Formula  Space group  System  Functional  Remark  Result  observed
LiMgAg2  #123  -  PET-OMat-S (machine-learned potential)  doubtful: the cell and its end members may not have kept one structure  mixing enthalpy with respect to Pm-3m MgAg and Pm-3m LiAg -3.873 meV/atom  -
Al4Se3S  #156  cadmium dopant on an aluminum site (Cd_Al) (site 3 of 4), 1 in 16  SCAN  -  largest atomic spin magnetic moment 0.067 μB  -
CsI  -  (001) film, about 12 Å thick, with Rb for the outermost Cs  r²SCAN  -  ionization potential (IP) 5.83 eV  -
bismuth oxyselenide (Bi2O2Se)  #139  (101) slab, 11.1 Å film  GGA-PBEsol  -  ionization potential (IP) 4.63 eV  Bi2O2Se (I4/mmm): ionisation energy 5.1 eV (n-type, valence band level)
AgCu2Al3  #10  neutral aluminum vacancy (V_Al) (next to 4 Ag, 6 Al and 2 Cu), 36-atom cell  WC  -  density of states within about 0.4 eV of the Fermi energy 0.315 states/eV per atom  -
PtCoO2 delafossite (11-20) surface  -  7.0 Å film  GGA-PBEsol  -  surface formation energy 1.83 J/m^2  -
NbW2MoS8  Cm  P substituting for S (site 6 of 8), 12.5% P  PBE+D3(BJ)  -  density of states within about 0.4 eV of the Fermi energy 0.394 states/eV per atom  -
HfTa2C3  #164  -  optB88-vdW  -  density of states within about 0.4 eV of the Fermi energy 0.289 states/eV per atom  -